Computed values

- CaHgNi4 [F-43m]: DFT-r2SCAN (remark: doubtful: the cells may be in different spin or electronic states, so their differences needn't come from the stated change) energy of formation -0.07 eV per atom
- B3N2As [I-4m2], +2.25% uniaxial strain along [110], other dimensions held: DFT-HSE06 computed smallest direct gap 1.996 eV
- SrMgZn3 [I-4m2]: PET-MAD-S 1.6 (machine-learned potential) energy of formation -0.22 eV per atom
- Ta2V3 [Fmmm], 4 GPa: DFT-r2SCAN lowest optical phonon at the zone centre (negative if imaginary) 57.99 cm⁻¹
- ZrIn6 [Fm-3m]: MS-PBEl energy of formation -0.15 eV per atom
- Bi2Te3-type In2Te3 [R-3m], +4.5% uniaxial strain parallel to [11-20]: rVV10 lowest optical phonon at the zone centre (negative if imaginary) -29.24 cm⁻¹
- MgZn5S3Se3 [P3m1]: HLE17 computed band gap 2.52 eV
- SnGe [R-3m], at 2 GPa: DFT-r2SCAN lattice constant a 4.279 Å, lattice constant c 21.27 Å, density 5.653 g/cm³, mean distance to the nearest neighbour 2.594 Å, shortest distance from Sn to its first shell of neighbours 2.620 Å, longest distance from Sn to its first shell of neighbours 2.726 Å
- Ge2SSe3 [Cm], -3.6% (001) biaxial strain, out-of-plane dimension fixed: rVV10 (remark: without LO-TO splitting) top optical phonon 385 cm⁻¹
- Ti5Ge [Cmmm], constrained to the Ti5Sn lattice: DFT-PBEsol density of states within about 0.2 eV of the Fermi level 1.300 states/eV per atom
- SnGe3S2Se2 [R3m], -1.5% biaxial strain in the (0001) plane: DFT-PBEsol strain normal to the (0001) plane 1.764 %
- Cd2Zn2SSe3 [P3m1]: DFT-HSE06 lattice constant a 4.133 Å, lattice constant c 13.61 Å, density 5.152 g/cm³, mean distance to the nearest neighbour 2.489 Å